DFT results

revPBE run on argyrodite-type Ag7AsS6 finished: calculated minimum vertical gap between the valence and conduction bands = 0.57 eV